α-quartz SiO2(10-10) with 7.6 vicinal silanols per nm², etch step (*O)3Si(OH) + HCl(g) → (*O)3SiCl + H2O(g) (HCl replacing OH), 1.31 nm² cell
functional: r2SCAN+rVV10
E_HOMO (slab, before reaction, vs. vacuum): -8.50 eV
LUMO level of the slab before the etch step (E_vac = 0): -2.06 eV
change in outward dipole moment per cell from the initial surface to the transition state: 0.17 e Å

chlorine-passivated Si(100)-2×1 surface with one chlorine atom on each dimer atom, etch step (*Si)2(*SiCl)Si• + CHF3(g) → (*Si)2(*SiCl)SiF + CHF2(g) (the dangling bond taking F from CHF3), simulation box with 1.18 nm² in-plane area
functional: r2SCAN+rVV10
remark: its k-points omit Γ, so the gap may be too wide
E_HOMO (slab, before reaction, vs. vacuum): -6.07 eV
LUMO level of the slab before the etch step (E_vac = 0): -4.94 eV
highest occupied orbital energy ε_HOMO of the slab relative to E_vac (post-step, any volatile product removed): -6.27 eV